Computed values

According to r²SCAN, Mn substituting for Al at the Σ3 (112)[1-10] symmetric tilt grain boundary in CsCl-type RhAl (substituting on the most compressed Al site, one solute atom per 0.87 nm²) (remark: not checked against measurements) has a segregation energy from a substitutional site in bulk RhAl (negative if bound) of 0.10 eV.